1. clean Cu(111) compared with amorphous HfO2 with an OH density of 6.7 nm⁻², initial uptake of HfCl4 after the inhibitor 2,2,6,6-tetramethyl-3,5-heptanedione (enol) (100 Pa; a layer with a one-molecule gap in each cell wherever it stays), precursor at 10 Pa: transition-state theory on optB88-vdW//r²SCAN+rVV10 (no better than guessing on published processes) (remark: r2SCAN+rVV10 missed its lab check on sticking probabilities; first steps on ideal surfaces, not a film's selectivity; one patch of a glass that a learned potential made; the limits are for a further step that takes 1 s or no time; this approach missed its lab check on selectivity; uptake on Cu(111) is rough) lower estimate of log10 of the relative uptake rate, Cu(111) vs. HfO2, at T = 150 °C -4.0, lower estimate of log10 of the relative uptake rate, Cu(111) vs. HfO2, at T = 250 °C -6.3, upper limit of the common logarithm of the uptake rate on Cu(111) divided by that on HfO2, 150 °C 0.0, upper limit of the common logarithm of the uptake rate on Cu(111) divided by that on HfO2, 250 °C 0.0